Computed values

Mg8Sn8Sb15Se (C2); HSEsol; net magnetic moment μ 0.0 μB/atom
Zr5TaSi4 (P4/mbm); DFT-r2SCAN; volume 18 Å³ per atom
BaRuTeO6 (P312); DFT-r2SCAN; shear modulus 39 GPa; modulus of elasticity in tension 104 GPa
trigonal Y3As2Te (P-3m1); DFT-r2SCAN; net magnetic moment μ 0.0 μB/atom
GaAlN2 (Pna21); the study of doping limits (r²SCAN+rVV10, against HSE06's band edges); p-type dopability limit above the valence band edge 0.17 eV; E_C − E_F at the n-type doping limit -0.43 eV
double perovskite CoSr2TeO6; DFT-HSE06; theoretical lowest direct bandgap 3.43 eV; density ρ 6.05 g/cm³; decomposition energy ΔE_d (compound minus competing phases) -32 meV/atom
tetragonal Rh4CaP3 (P4/mmm); DFT-r2SCAN; heat of formation -1.0 eV per atom
hexagonal RhFe3 (P6_3/mmc); DFT-r2SCAN; volume 13 Å³ per atom
orthorhombic Sc2S3(010) surface (Fddd); DFT-r2SCAN; surface energy σ 0.6 J m⁻²
hexagonal SnTaTiC (P6_3mc); DFT-r2SCAN; incompressibility 167 GPa
SrPt2Al3 (C2/m); DFT-r2SCAN; volume 19 Å³ per atom
triclinic Sm2As4O9(100) surface (P-1); DFT-r2SCAN (remark: 4f levels left out); E_vac − E_VBM 5.9 eV